Ba4In4As3P [Pm, no. 6]
functional: PBEsol
mean density of states in a window of roughly ±0.4 eV centred on E_F: 0.220 states/eV per atom
mixing energy relative to BaInP and BaInAs in the Pnma structure: 1.260 meV per atom

fluorite-type PtSn2, Pb_Sn, 1 of 16 replaced
functional: r2SCAN
mean density of states in a window of roughly ±0.4 eV centred on E_F: 0.331 states/eV per atom

FrZnBi [P-6m2, no. 187]
functional: r2SCAN
a: 4.724 Å
unit-cell parameter c: 6.277 Å
D_calc: 6.808 g/cc
average nearest-neighbour interatomic distance: 3.204 Å
shortest nearest-neighbor distance: 2.727 Å

Y3CoAl3Sn2 [P-62m, no. 189]
functional: PBEsol
atomic volume: 21 Å³ per atom

InGaS2Se [Cmc2_1, no. 36], sheet, thickness 1 layer
functional: r²SCAN+D3(BJ)
conduction band minimum below the vacuum level: 4.4 eV

(010)-oriented InAl4As2Sb3 surface [Cm, no. 8], film thickness 4.3 Å
functional: r2SCAN
E_vac − E_VBM: 5.5 eV

Cd3ZnSe3Te [Pmm2, no. 25], Va_Se^0 (site 1 of 3), 32-atom supercell, elemental reference states
functional: r2SCAN
energy of formation: 3.2 eV

(11-20)-oriented KLi2LuSb2 surface [P-3m1, no. 164], film thickness 4.6 Å
functional: HSE06
specific surface energy: 0.5 J m⁻²

Pt2CuZn [P4/mmm, no. 123], Li_Cu, 1 of 8 replaced
functional: HSE06
substitutional energy: -0.8 eV

LiTlHgTe2 [C2/m, no. 12]
functional: HISS
calculated minimum direct band gap: 1.506 eV
harmonic average of the effective mass of holes over crystal directions: 0.405 m0

HfRu2FeC [P4/mmm, no. 123], Va_Ru^0, 30-atom supercell, elemental reference states
functional: rSCAN
remark: doubtful: it includes the strain energy of another functional's geometry
energy of formation: 0.9 eV

In2GaAlAs4 [R3m, no. 160], Sn_Al, 1 of 4 replaced
functional: r2SCAN
remark: doubtful
substitutional energy: 1.5 eV

TaMo2S6, Va_Mo^0 (site 1 of 2) in a sheet, periodic cell with 27 atoms
functional: r2SCAN
vacuum work function: 6.0 eV

CaYSeS [R3m, no. 160], Y_i^0, periodic cell with 28 atoms
functional: r2SCAN
mean density of states in a window of roughly ±0.4 eV centred on E_F: 0.328 states/eV per atom

MnPt8 [I4/mmm], neutral Pt vacancy (next to 1 Mn and 11 Pt), 27-atom cell
functional: r2SCAN
mean density of states in a window of roughly ±0.4 eV centred on E_F: 1.076 states/eV per atom
spin polarisation of the electronic states near the Fermi level: 16.41 %
highest spin moment of any atom: 4.162 μ_B

Sb3Se4 [R-3m, no. 166]
functional: LDA
atomic volume: 26 Å³ per atom

In2Au4BiSb [Pmm2, no. 25]
functional: PET-OMat-S (machine-learned potential)
mixing energy relative to InAu2Bi and InAu2Sb in the Pmma structure: -2.688 meV per atom

Ru3NiAl6 [Amm2, no. 38]
functional: r2SCAN
mean density of states in a window of roughly ±0.2 eV centred on E_F: 0.345 states/eV per atom

(101)-oriented Ti3Fe2Al surface [P4/mmm, no. 123], film thickness 11.1 Å
functional: PBEsol
mean density of states in a window of roughly ±0.2 eV centred on E_F: 0.675 states/eV per atom

HgSnSe [Cmme, no. 67]
functional: rev-vdW-DF2
a: 5.989 Å
cell parameter along the b axis: 6.076 Å
unit-cell parameter c: 8.977 Å

PtSeTe [P3m1, no. 156]
functional: r²SCAN+rVV10
mean density of states in a window of roughly ±0.4 eV centred on E_F: 0.337 states/eV per atom

Ga4Al2PAs5 [Pm, no. 6], Va_Al^0 (site 1 of 2), 24-atom supercell, elemental reference states
functional: AM05
remark: doubtful: it includes the strain energy of another functional's geometry
energy of formation: 3.5 eV

GaAlS3 [R32, no. 155], P_S (site 1 of 2), 1 of 24 replaced
functional: PBEsol
total magnetic moment per cell: 1 μ_B
highest spin moment of any atom: 0.303 μ_B

Ag3NO3Se [R3c, no. 161], Be_N, 1 of 4 replaced
functional: OFR2
remark: doubtful: it includes the strain energy of another functional's geometry
substitutional energy: 0.4 eV

(11-20)-oriented Au2GeSb surface [R-3m, no. 166], film thickness 4.0 Å
functional: r2SCAN
mean density of states in a window of roughly ±0.2 eV centred on E_F: 0.390 states/eV per atom

Fe5CoPt4 [Pmmm], Ni substituting for Co, 1 in 4
functional: r2SCAN
mean density of states in a window of roughly ±0.4 eV centred on E_F: 0.649 states/eV per atom
spin polarisation of the electronic states near the Fermi level: -61.93 %
total magnetic moment per cell: 75.13 μ_B
highest spin moment of any atom: 3.315 μ_B

Ru2NiCuAl4 [Cm], Fe substituting for Ni, 1 in 4
functional: PBEsol
mean density of states in a window of roughly ±0.4 eV centred on E_F: 0.401 states/eV per atom

Ni [Fm-3m], W substituting for Ni, 12.5% W
functional: LDA
mean density of states in a window of roughly ±0.4 eV centred on E_F: 1.242 states/eV per atom
total magnetic moment per cell: 0.000 μ_B
highest spin moment of any atom: 0.000 μ_B

(100)-oriented Pd7Cu5 surface [C2/m, no. 12], film thickness 10.8 Å
functional: r2SCAN
average nearest-neighbour interatomic distance: 2.532 Å
film thickness measured between the outermost atomic centers: 9.468 Å
shortest nearest-neighbor distance: 2.482 Å

Mo3S3SeTe2 [Cm, no. 8], sheet, 2 ML
functional: r²SCAN+D3(BJ)
remark: doubtful
conduction band minimum below the vacuum level: 3.6 eV

Ti2MnRh2AuAl2 [P-4m2]
functional: TM
mean density of states in a window of roughly ±0.4 eV centred on E_F: 0.402 states/eV per atom

BaSnZnSb2 [Cmc2_1, no. 36]
functional: r2SCAN
mean density of states in a window of roughly ±0.4 eV centred on E_F: 0.121 states/eV per atom